DFT results

Within DFT-r2SCAN, iridium-193 Mössbauer spectra of Ti<sub>3</sub>Ni<sub>2</sub>Ir<sub>2</sub> (C2/m, #12) is found to have an Ir quadrupole splitting of 2.45 mm/s, an iridium electric field gradient (V<sub>zz</sub>) of 14.1 ×10²¹ V/m² and an asymmetry parameter η of the Ir EFG tensor of 0.89.

Gold-197 Mössbauer spectra of Cs<sub>4</sub>Au<sub>2</sub>HI (Cmcm, #63) was studied in r2SCAN+rVV10, where its Au quadrupole splitting equals 0.37 mm/s, its gold electric field gradient (V<sub>zz</sub>) equals 3.44 ×10²¹ V/m² and its asymmetry parameter η of the Au EFG tensor equals 0.38.

Within r2SCAN+rVV10, gold-197 Mössbauer spectra of Sm<sub>3</sub>Au<sub>3</sub>Bi<sub>4</sub> (I-43d, #220) is found to have an Au quadrupole splitting of -0.03 mm/s, a gold electric field gradient (V<sub>zz</sub>) of -0.33 ×10²¹ V/m² and an asymmetry parameter η of the Au EFG tensor of 0.00.

Gold-197 Mössbauer spectra of CaAuAl (P4/nmm, #129) was studied in DFT-r2SCAN, where its Au quadrupole splitting equals 0.35 mm/s, its gold electric field gradient (V<sub>zz</sub>) equals 3.26 ×10²¹ V/m² and its asymmetry parameter η of the Au EFG tensor equals 0.00.

Within r2SCAN+rVV10, the 197Au Mössbauer spectrum of RhAuBi6 (C2/m) is found to have an Au quadrupole splitting of 0.35 mm/s, a gold electric field gradient (V<sub>zz</sub>) of 3.27 ×10²¹ V/m² and an asymmetry parameter η of the Au EFG tensor of 0.23.

Iridium-193 Mössbauer spectra of Sc<sub>2</sub>Ir<sub>4</sub>GaAl (P4/mmm, #123) was studied in DFT-r2SCAN, where its Ir quadrupole splitting equals 0.14 mm/s, its iridium electric field gradient (V<sub>zz</sub>) equals 0.79 ×10²¹ V/m² and its asymmetry parameter η of the Ir EFG tensor equals 0.98.

Within DFT-r2SCAN, gold-197 Mössbauer spectra of Ba<sub>5</sub>Au<sub>2</sub>Ga (I4/mcm, #140) is found to have an Au quadrupole splitting of 1.93 mm/s, a gold electric field gradient (V<sub>zz</sub>) of 16.1 ×10²¹ V/m² and an asymmetry parameter η of the Au EFG tensor of 0.91.

Within DFT-r2SCAN, iridium-193 Mössbauer spectra of LaIrGeSi<sub>2</sub> (I4mm, #107) is found to have an Ir quadrupole splitting of -1.02 mm/s, an iridium electric field gradient (V<sub>zz</sub>) of -6.64 ×10²¹ V/m² and an asymmetry parameter η of the Ir EFG tensor of 0.00.

Gold-197 Mössbauer spectra of SrCaAu<sub>2</sub>Bi<sub>2</sub> (P-3m1, #164) was studied in r2SCAN+rVV10, where its Au quadrupole splitting equals 3.08 mm/s, its gold electric field gradient (V<sub>zz</sub>) equals 29.1 ×10²¹ V/m² and its asymmetry parameter η of the Au EFG tensor equals 0.00.

Within DFT-r2SCAN, the 193Ir Mössbauer spectrum of Y2Ir3Al (R-3m) is found to have an Ir quadrupole splitting of 5.29 mm/s, an iridium electric field gradient (V<sub>zz</sub>) of 29.9 ×10²¹ V/m² and an asymmetry parameter η of the Ir EFG tensor of 0.98.

Within DFT-r2SCAN, iridium-193 Mössbauer spectra of Sr<sub>3</sub>IrGa (Pmmn, #59) is found to have an Ir quadrupole splitting of 1.75 mm/s, an iridium electric field gradient (V<sub>zz</sub>) of 10.5 ×10²¹ V/m² and an asymmetry parameter η of the Ir EFG tensor of 0.71.

Gold-197 Mössbauer spectra of Sr<sub>3</sub>Au<sub>2</sub>Zn<sub>4</sub> (C2/m, #12) was studied in DFT-r2SCAN, where its Au quadrupole splitting equals 2.87 mm/s, its gold electric field gradient (V<sub>zz</sub>) equals 26.9 ×10²¹ V/m² and its asymmetry parameter η of the Au EFG tensor equals 0.17.